Computed values

Ag2FeAlO4 (P-3m1) by r2SCAN+U => average iron spin moment with its induced spin polarisation included 5 μB